First-principles data

At the GGA-PBEsol level, the band of the antisymmetric C-H stretch of CH3 bonded to N (the lower in wavenumber of 2 such; 6 modes per cell) at the reacting site after the step Ge-O-H* + Hf(NMe2)4 → Ge-O-Hf(NMe2)3* + HNMe2 (earlier: GeCl4 binds at O-H and loses Cl as HCl, then H2O replaces the grafted group's Cl with OH, releasing HCl (three times)) on α-cristobalite SiO$_{2}$(101) surface with 4.9 single silanol groups per nm² (cell area 1.6 nm²) (remark: not checked against measurements; the product may have lower forms) shows an I$_{IR}$ per cell (E ⊥ surface) of 88 km/mol.
At the GGA-PBEsol level, the band of the antisymmetric Ir-O stretch of O bonded to C and Ir (mixed with the C-C stretch of CH3 bonded to C; one mode per cell) at the reacting site after the step Si-H* + Ir(acac)3 → Si-Ir(acac)2* + Hacac on Si(100)-(2×1), with one H on each dimer atom (1.2 nm² cell) (remark: not checked against measurements; the product may have lower forms) shows an I$_{IR}$ per cell (E ⊥ surface) of 0.1 km/mol.
According to GGA-PBEsol, the band of the bend of OH bonded to two Hf (mixed with the Hf-O stretch of OH bonded to two Hf; the 5th highest in wavenumber of 5 such; 5 modes per cell) at the reacting site after the step O-H* + O-HfCl3* → (O)2HfCl2* + HCl (earlier: HfCl4 binds at O-H and loses Cl as HCl) on amorphous HfO$_{2}$ slab bearing 6.7 OH per square nanometer of surface (cell area 1.2 nm²) (remark: not checked against measurements; one small patch, and a learned potential made the glass; the product may have lower forms) has an I$_{IR}$ per cell (E ⊥ surface) of 110 km/mol.
According to rev-vdW-DF2, the band of the Ga-O stretch of OH bonded to Ga (the lower in wavenumber of 2 such; one mode per cell) at the reacting site before the step O-ZrCl3* + H2O → O-ZrCl2(OH)* + HCl (earlier: ZrCl4 binds at O-H and loses Cl as HCl) on amorphous InGaZnO$_{4}$ slab bearing 6.9 OH per square nanometer of surface (cell area 1.2 nm²) (remark: not checked against measurements; one small patch, and a learned potential made the glass; other bonds also changed, which the equation doesn't show) has an I$_{IR}$ per cell (E ⊥ surface) of 13 km/mol.
At the r2SCAN+rVV10 level, the band of the skeletal bend at CH bonded to two C and two Mo (mixed with the skeletal bend at CH bonded to two C and Mo; the lower in wavenumber of 2 such; one mode per cell) at the reacting site after the step C5H5* → C5H4* + H* (earlier: Cp is adsorbed alone) on clean Mo(110) (cell area 1.1 nm²) (remark: not checked against measurements; the product may have lower forms) shows an I$_{IR}$ per cell (E ⊥ surface) of 0.0 km/mol.
At the r2SCAN+rVV10 level, the band of the bend of CH bonded to two C and Ru (mixed with the skeletal bend at CH bonded to two C and Ru; the 7th highest in wavenumber of 7 such; 10 modes per cell) at the reacting site after the step RuCp2 → Ru(C5H5)* + C5H5* on Ru(0001) with 0.25 ML of O in hcp hollows, (2×2) (cell area 1.0 nm²) (remark: not checked against measurements; the product may have lower forms) shows an I$_{IR}$ per cell (E ⊥ surface) of 30 km/mol.
At the r2SCAN+rVV10 level, the band of the torsion of CH3 bonded to N (mixed with the skeletal bend at Hf bonded to Ge and three N; 3 modes per cell) at the reacting site after the step Ge-H* + Hf(NMe2)4 → Ge-Hf(NMe2)3* + HNMe2 on Ge(100)-(2×1), with one H on each dimer atom (1.3 nm² cell) (remark: not checked against measurements; the product may have lower forms) shows an I$_{IR}$ per cell (E ⊥ surface) of 13 km/mol.
According to GGA-PBEsol, the band of the Al-O stretch of OH bonded to two Al (4 modes per cell) at the reacting site after the step O-H* + MoOCl4 → O-MoOCl3* + HCl on (0001)-oriented α-Al$_{2}$O$_{3}$ with a hydroxylated surface (15.3 bridging OH sites/nm²) (cell area 1.4 nm²) (remark: not checked against measurements; the product may have lower forms; less sure, as it couples to atoms that were held) has an I$_{IR}$ per cell (E ⊥ surface) of 8.7 km/mol.